Relaxed structures from a DFT study of GaMe3 adsorbed on bare tetragonal SrTiO3(001), TiO2-ended

They can include metastable forms and reference structures, such as a clean host or a free molecule. Learned potentials proposed many of the starting structures, and made any amorphous part.

A slab (C3GaH9O64Sr16Ti24), relaxed in r2SCAN+rVV10 with the first 40 atoms held:
117
Lattice="11.0046 0 0 0 11.0046 0 0 0 29" pbc="T T F"
O 1.368 1.44 5.019
O 4.113 1.425 5.011
O 6.871 1.44 5.019
O 9.615 1.425 5.011
O 1.376 4.192 5.007
O 4.133 4.176 5
O 6.878 4.192 5.007
O 9.636 4.176 5
O 1.368 6.943 5.019
O 4.113 6.928 5.011
O 6.871 6.943 5.019
O 9.615 6.928 5.011
O 1.376 9.694 5.007
O 4.133 9.679 5
O 6.878 9.694 5.007
O 9.636 9.679 5
Ti 2.747 2.672 5.094
Ti 8.249 2.672 5.094
Ti 5.495 5.42 5.092
Ti 10.997 5.42 5.092
Ti 2.747 8.175 5.094
Ti 8.249 8.175 5.094
Ti 5.495 10.922 5.092
Ti 10.997 10.922 5.092
Sr -0.001 2.709 6.84
Sr 5.502 2.709 6.84
Sr 2.739 5.46 6.839
Sr 8.241 5.46 6.839
Sr -0.001 8.211 6.84
Sr 5.502 8.211 6.84
Sr 2.739 10.963 6.839
Sr 8.241 10.963 6.839
O 5.492 0.015 6.94
O 10.994 0.015 6.94
O 2.755 2.787 6.94
O 8.258 2.787 6.94
O 5.492 5.518 6.94
O 10.994 5.518 6.94
O 2.755 8.29 6.94
O 8.258 8.29 6.94
O 1.492 1.289 8.899
O 6.996 1.288 8.878
O 4.246 1.523 8.91
O 9.748 1.529 8.895
Ti 2.745 2.678 8.929
Ti 8.254 2.674 8.89
O 1.257 4.041 8.893
O 6.762 4.04 8.882
O 4.011 4.278 8.906
O 9.506 4.277 8.919
Ti 5.482 5.418 8.891
Ti 10.987 5.422 8.927
O 1.49 6.799 8.882
O 6.992 6.798 8.874
O 4.24 7.028 8.906
O 9.741 7.031 8.908
Ti 2.743 8.173 8.891
Ti 8.249 8.176 8.883
O 1.252 9.548 8.883
O 6.758 9.547 8.886
O 4.009 9.78 8.901
O 9.504 9.781 8.903
Ti 5.48 10.929 8.882
Ti 10.984 10.928 8.888
O 11 0.007 10.847
O 8.241 2.743 10.847
O 5.558 5.506 10.84
O 2.731 8.304 10.839
O 8.23 8.273 10.849
O 5.527 0.003 10.85
Sr 5.477 2.731 10.938
O 2.752 2.786 10.866
O 0.037 5.52 10.864
Sr 8.227 5.469 10.93
Sr 5.471 8.219 10.91
Sr 10.985 8.221 10.934
Sr 2.722 10.977 10.926
Sr 8.233 10.987 10.919
Sr 0.003 2.74 10.958
Sr 2.713 5.465 10.953
O 1.393 1.429 12.738
Ti 8.165 2.724 12.69
O 9.704 4.121 12.726
Ti 5.428 5.492 12.685
O 4.154 6.881 12.68
Ti 2.669 8.247 12.687
Ti 8.176 8.229 12.684
Ti 5.479 10.932 12.683
Ti 10.917 10.972 12.688
O 4.145 1.373 12.754
O 6.893 1.403 12.789
O 9.659 1.369 12.792
Ti 2.751 2.627 12.779
O 4.222 4.13 12.771
O 6.964 4.153 12.786
O 1.52 4.258 12.826
Ti 10.883 5.5 12.774
O 6.905 6.921 12.804
O 9.633 6.883 12.753
O 1.392 6.953 12.783
O 4.191 9.639 12.786
O 9.677 9.621 12.774
O 1.435 9.685 12.787
O 6.928 9.669 12.788
Ga 1.892 4.636 14.724
H 3.243 2.158 14.947
H 10.41 5.96 14.951
H 4.224 5.702 15.236
H 2.985 6.962 15.212
C 2.391 2.746 15.322
C 0.002 5.113 15.327
H 1.532 2.08 15.392
H 10.349 4.246 15.387
C 3.183 5.922 15.48
H 2.719 2.993 16.337
H 0.239 5.438 16.345
H 3.089 5.848 16.569

A slab (C3GaH9O64Sr16Ti24), relaxed in r2SCAN+rVV10 with the first 40 atoms held:
117
Lattice="11.0046 0 0 0 11.0046 0 0 0 29" pbc="T T F"
O 1.368 1.44 5.019
O 4.113 1.425 5.011
O 6.871 1.44 5.019
O 9.615 1.425 5.011
O 1.376 4.192 5.007
O 4.133 4.176 5
O 6.878 4.192 5.007
O 9.636 4.176 5
O 1.368 6.943 5.019
O 4.113 6.928 5.011
O 6.871 6.943 5.019
O 9.615 6.928 5.011
O 1.376 9.694 5.007
O 4.133 9.679 5
O 6.878 9.694 5.007
O 9.636 9.679 5
Ti 2.747 2.672 5.094
Ti 8.249 2.672 5.094
Ti 5.495 5.42 5.092
Ti 10.997 5.42 5.092
Ti 2.747 8.175 5.094
Ti 8.249 8.175 5.094
Ti 5.495 10.922 5.092
Ti 10.997 10.922 5.092
Sr -0.001 2.709 6.84
Sr 5.502 2.709 6.84
Sr 2.739 5.46 6.839
Sr 8.241 5.46 6.839
Sr -0.001 8.211 6.84
Sr 5.502 8.211 6.84
Sr 2.739 10.963 6.839
Sr 8.241 10.963 6.839
O 5.492 0.015 6.94
O 10.994 0.015 6.94
O 2.755 2.787 6.94
O 8.258 2.787 6.94
O 5.492 5.518 6.94
O 10.994 5.518 6.94
O 2.755 8.29 6.94
O 8.258 8.29 6.94
O 1.482 1.297 8.906
O 6.989 1.295 8.874
O 4.239 1.524 8.908
O 9.74 1.52 8.892
Ti 2.763 2.676 8.93
Ti 8.257 2.669 8.889
O 1.25 4.048 8.896
O 6.759 4.047 8.918
O 4.002 4.276 8.898
O 9.501 4.271 8.886
Ti 5.483 5.42 8.927
Ti 10.989 5.412 8.89
O 1.48 6.803 8.911
O 6.988 6.802 8.9
O 4.237 7.03 8.887
O 9.737 7.026 8.88
Ti 2.762 8.171 8.893
Ti 8.26 8.173 8.882
O 6.763 9.55 8.902
O 1.255 9.551 8.887
O 4.01 9.783 8.892
O 9.509 9.777 8.896
Ti 5.488 10.926 8.891
Ti 10.995 10.924 8.883
O 5.514 0.027 10.846
O 8.259 2.743 10.847
O 10.947 5.507 10.841
O 2.765 8.316 10.838
O 8.272 8.271 10.849
O 10.989 0.003 10.851
Sr 0.015 2.708 10.933
O 2.746 2.795 10.867
O 5.464 5.531 10.864
Sr 8.248 5.455 10.918
Sr 0.018 8.2 10.901
Sr 5.502 8.21 10.936
Sr 2.756 10.969 10.933
Sr 8.243 10.968 10.914
Sr 5.488 2.737 10.968
Sr 2.756 5.448 10.961
O 4.111 1.438 12.742
Ti 8.273 2.653 12.689
O 6.835 4.165 12.72
Ti 10.988 5.414 12.687
O 1.357 6.928 12.678
Ti 2.746 8.171 12.685
Ti 8.313 8.218 12.681
Ti 0.008 10.919 12.684
Ti 5.517 10.914 12.689
O 1.351 1.402 12.758
O 6.867 1.431 12.804
O 9.617 1.408 12.785
Ti 2.737 2.627 12.782
O 1.311 4.165 12.776
O 9.585 4.174 12.786
O 4.012 4.267 12.83
Ti 5.612 5.502 12.775
O 6.863 6.92 12.758
O 9.601 6.926 12.805
O 4.107 6.963 12.781
O 1.352 9.678 12.795
O 4.122 9.705 12.781
O 6.869 9.668 12.769
O 9.607 9.663 12.783
Ga 3.627 4.647 14.729
H 2.232 2.208 14.963
H 6.137 5.939 14.951
H 1.327 5.819 15.192
H 2.639 7.004 15.245
C 3.107 2.768 15.33
C 5.525 5.105 15.329
H 3.948 2.079 15.381
H 6.167 4.227 15.39
C 2.369 5.971 15.477
H 5.292 5.435 16.346
H 2.802 3.014 16.352
H 2.424 5.867 16.567

A slab (C3GaH9O64Sr16Ti24), relaxed in r2SCAN+rVV10 with the first 40 atoms held:
117
Lattice="11.0046 0 0 0 11.0046 0 0 0 29" pbc="T T F"
O 1.368 1.44 5.019
O 4.113 1.425 5.011
O 6.871 1.44 5.019
O 9.615 1.425 5.011
O 1.376 4.192 5.007
O 4.133 4.176 5
O 6.878 4.192 5.007
O 9.636 4.176 5
O 1.368 6.943 5.019
O 4.113 6.928 5.011
O 6.871 6.943 5.019
O 9.615 6.928 5.011
O 1.376 9.694 5.007
O 4.133 9.679 5
O 6.878 9.694 5.007
O 9.636 9.679 5
Ti 2.747 2.672 5.094
Ti 8.249 2.672 5.094
Ti 5.495 5.42 5.092
Ti 10.997 5.42 5.092
Ti 2.747 8.175 5.094
Ti 8.249 8.175 5.094
Ti 5.495 10.922 5.092
Ti 10.997 10.922 5.092
Sr -0.001 2.709 6.84
Sr 5.502 2.709 6.84
Sr 2.739 5.46 6.839
Sr 8.241 5.46 6.839
Sr -0.001 8.211 6.84
Sr 5.502 8.211 6.84
Sr 2.739 10.963 6.839
Sr 8.241 10.963 6.839
O 5.492 0.015 6.94
O 10.994 0.015 6.94
O 2.755 2.787 6.94
O 8.258 2.787 6.94
O 5.492 5.518 6.94
O 10.994 5.518 6.94
O 2.755 8.29 6.94
O 8.258 8.29 6.94
O 1.481 1.296 8.879
O 6.989 1.301 8.866
O 4.234 1.526 8.875
O 9.739 1.521 8.886
Ti 2.744 2.674 8.888
Ti 8.246 2.676 8.881
O 1.262 4.046 8.888
O 6.769 4.05 8.914
O 4.014 4.269 8.927
O 9.514 4.268 8.908
Ti 5.475 5.434 8.922
Ti 10.986 5.427 8.889
O 1.486 6.796 8.899
O 6.995 6.8 8.877
O 4.244 7.02 8.887
O 9.748 7.02 8.875
Ti 2.751 8.173 8.938
Ti 8.251 8.168 8.891
O 1.261 9.554 8.915
O 6.77 9.556 8.923
O 4.014 9.778 8.906
O 9.515 9.775 8.897
Ti 5.475 10.928 8.89
Ti 10.982 10.926 8.883
O 5.497 0.082 10.836
O 2.731 2.74 10.845
O 11.002 5.506 10.846
O 8.305 8.23 10.841
O 10.991 0.034 10.85
Sr 5.473 2.728 10.917
O 8.256 2.732 10.852
Sr 10.986 2.733 10.914
Sr 8.219 5.477 10.934
O 5.518 5.552 10.866
Sr 10.988 8.216 10.933
O 2.782 8.256 10.865
Sr 2.719 10.963 10.934
Sr 8.211 10.963 10.9
Sr 2.743 5.495 10.966
Sr 5.463 8.22 10.958
Ti 5.419 0.003 12.68
Ti 2.659 2.716 12.687
Ti 8.223 2.673 12.685
O 4.156 4.165 12.715
Ti 10.912 5.471 12.688
O 1.436 6.881 12.733
Ti 8.176 8.242 12.687
O 6.923 9.643 12.671
O 4.165 9.693 12.748
Ti 10.923 10.982 12.683
O 1.406 1.379 12.789
O 4.168 1.418 12.792
O 6.923 1.398 12.809
O 9.659 1.395 12.792
O 1.418 4.131 12.791
O 6.908 4.139 12.764
O 9.658 4.131 12.767
Ti 5.503 5.379 12.763
O 6.956 6.893 12.791
O 9.701 6.881 12.797
O 4.259 6.995 12.83
Ti 2.624 8.253 12.803
O 1.395 9.644 12.754
O 9.673 9.65 12.789
Ga 4.647 7.412 14.713
H 1.819 7.833 14.949
H 5.815 4.875 14.983
H 5.885 9.683 15.163
C 2.812 8.171 15.27
H 7.012 8.328 15.291
H 2.82 9.261 15.336
H 4.095 4.905 15.379
C 4.998 5.514 15.355
C 5.983 8.644 15.481
H 2.878 7.799 16.298
H 5.312 5.714 16.385
H 5.841 8.621 16.567

A slab (C3GaH9O64Sr16Ti24), relaxed in r2SCAN+rVV10 with the first 40 atoms held:
117
Lattice="11.0046 0 0 0 11.0046 0 0 0 29" pbc="T T F"
O 1.368 1.44 5.019
O 4.113 1.425 5.011
O 6.871 1.44 5.019
O 9.615 1.425 5.011
O 1.376 4.192 5.007
O 4.133 4.176 5
O 6.878 4.192 5.007
O 9.636 4.176 5
O 1.368 6.943 5.019
O 4.113 6.928 5.011
O 6.871 6.943 5.019
O 9.615 6.928 5.011
O 1.376 9.694 5.007
O 4.133 9.679 5
O 6.878 9.694 5.007
O 9.636 9.679 5
Ti 2.747 2.672 5.094
Ti 8.249 2.672 5.094
Ti 5.495 5.42 5.092
Ti 10.997 5.42 5.092
Ti 2.747 8.175 5.094
Ti 8.249 8.175 5.094
Ti 5.495 10.922 5.092
Ti 10.997 10.922 5.092
Sr -0.001 2.709 6.84
Sr 5.502 2.709 6.84
Sr 2.739 5.46 6.839
Sr 8.241 5.46 6.839
Sr -0.001 8.211 6.84
Sr 5.502 8.211 6.84
Sr 2.739 10.963 6.839
Sr 8.241 10.963 6.839
O 5.492 0.015 6.94
O 10.994 0.015 6.94
O 2.755 2.787 6.94
O 8.258 2.787 6.94
O 5.492 5.518 6.94
O 10.994 5.518 6.94
O 2.755 8.29 6.94
O 8.258 8.29 6.94
O 1.488 1.293 8.877
O 6.996 1.301 8.868
O 4.246 1.516 8.885
O 9.744 1.52 8.905
Ti 2.744 2.671 8.925
Ti 8.251 2.675 8.891
O 1.263 4.048 8.915
O 6.765 4.055 8.901
O 4.016 4.27 8.921
O 9.513 4.273 8.897
Ti 5.477 5.433 8.882
Ti 10.979 5.427 8.889
O 1.482 6.792 8.862
O 6.987 6.802 8.871
O 4.235 7.019 8.88
O 9.735 7.023 8.892
Ti 2.731 8.179 8.889
Ti 8.244 8.185 8.883
O 1.269 9.544 8.895
O 6.771 9.552 8.886
O 4.022 9.765 8.936
O 9.518 9.769 8.928
Ti 5.476 10.939 8.893
Ti 10.987 10.938 8.928
O 5.563 0.042 10.839
O 8.252 2.767 10.844
O 10.997 5.537 10.845
O 5.518 5.55 10.848
O 2.728 8.2 10.843
O 0.041 0.016 10.865
O 2.76 2.717 10.863
Sr 5.474 2.733 10.934
Sr 2.714 5.487 10.918
Sr 8.225 5.481 10.913
O 8.228 8.242 10.851
Sr 5.462 8.256 10.899
Sr 10.975 8.252 10.932
Sr 8.226 10.997 10.933
Sr 0.004 2.717 10.966
Sr 2.705 10.996 10.96
O 9.689 1.366 12.74
Ti 8.161 2.762 12.688
O 1.412 4.087 12.723
O 4.168 4.115 12.741
Ti 10.906 5.522 12.687
Ti 5.467 5.562 12.68
Ti 2.659 8.234 12.689
Ti 8.164 8.259 12.685
O 4.176 9.614 12.664
O 9.654 9.609 12.744
Ti 5.42 10.998 12.685
O 1.516 1.263 12.827
O 4.21 1.36 12.784
O 6.953 1.374 12.792
Ti 2.751 2.859 12.774
O 6.913 4.124 12.769
O 9.683 4.12 12.786
O 1.421 6.836 12.798
O 4.172 6.855 12.806
O 6.91 6.86 12.795
O 9.658 6.871 12.785
O 1.41 9.569 12.78
O 6.924 9.611 12.798
Ti 10.88 10.99 12.779
Ga 1.898 0.87 14.724
H 3.233 3.354 14.944
H 10.432 10.524 14.957
H 3.036 9.56 15.183
H 4.243 10.85 15.24
C 0.012 0.376 15.327
C 2.385 2.762 15.324
H 10.349 1.234 15.384
H 1.523 3.425 15.392
C 3.205 10.599 15.47
H 0.254 0.058 16.346
H 2.715 2.521 16.34
H 3.101 10.652 16.56
